| Crystal | System | Theory | Remark | Lower limit of log10 of the uptake rate on nitrided Si over that on SiO2 at 150 °C | Lower limit of log10 of the uptake rate on nitrided Si over that on SiO2 at 250 °C | Lower limit of log10 of the uptake rate on nitrided Si over that on SiO2 at 350 °C | Upper limit of log10 of the uptake rate ratio nitrided Si/SiO2 at T = 150 °C | Upper limit of log10 of the uptake rate ratio nitrided Si/SiO2 at T = 250 °C | Upper limit of log10 of the uptake rate ratio nitrided Si/SiO2 at T = 350 °C |
|---|---|---|---|---|---|---|---|---|---|
| Si(100)-(2×1), with one NH2 and one H on each dimer, and every NH2 on the same side of the row versus amorphous SiO2 with 4.1 OH per nm² | initial uptake of tricarbonyl(trimethylenemethane)ruthenium with no inhibitor, precursor at 10 Pa | transition-state theory on optB88-vdW//r2SCAN+rVV10 (no better than guessing on published processes) | r2SCAN+rVV10 missed its lab check on sticking probabilities; first steps on ideal surfaces, not a film's selectivity; one patch of a glass that a learned potential made; the limits are for a further step that takes 1 s or no time; the reference surface relaxed to a lower form; the slab has a lower form; this approach missed its lab check on selectivity | -12.1 | -9.6 | -7.8 | -6.1 | -2.8 | -0.3 |